{"compound": "FePtPdNi", "space_group": "Pmmm, No. 47", "method": "EAM (force field)", "volume [Å³/atom]": 12.9}
{"compound": "ordered Hf0.5Zr0.5N", "space_group": "P-6m2, No. 187", "system": "(0001) biaxial strain, ε = -2.4%", "method": "DFT (PBEsol)", "lattice constant a [Å]": 3.066, "lattice constant c [Å]": 5.485, "density [g/cm³]": 11.07, "mean distance to the nearest neighbour [Å]": 2.232, "shortest distance from Hf to its first shell of neighbours [Å]": 2.225, "longest distance from Hf to its first shell of neighbours [Å]": 2.225}
{"compound": "4H-carborundum", "system": "-2% axial strain in the [11-20] direction", "method": "GFN1-xTB (tight binding)", "energy relative to the unstrained cell [meV/atom]": 5.082, "uniaxial stress, positive in tension [GPa]": -7.241}
{"compound": "Ta2NbRu3", "space_group": "P4/mmm, No. 123", "method": "MACE-MPA-0 (machine-learned potential)", "volume [Å³/atom]": 16.2}
{"compound": "KFeSSe", "space_group": "Cc", "method": "MACE-MPA-0 (machine-learned potential)", "remark": "not the ground state", "volume [Å³/atom]": 25.2}
{"compound": "BaO", "space_group": "P4/nmm", "system": "on the lattice of PbO", "method": "HSE06 hybrid DFT", "calculated band gap [eV]": 3.53, "experiment": "unstrained BaO (Fm-3m): band gap 4.2 eV (single crystal)"}
{"compound": "CoFe", "space_group": "Pm-3m, No. 221", "method": "WC", "net magnetic moment [μB/atom]": 2.20, "experiment": "saturation moment per atom 2.4 μB (nearly complete atomic order)"}
{"compound": "ordered Ba0.5Sr0.5TiO3", "space_group": "P4mm, No. 99", "system": "+0.8% axial strain in the [110] direction", "method": "rigid-ion Morse (force field)", "volume [Å³/atom]": 12.5}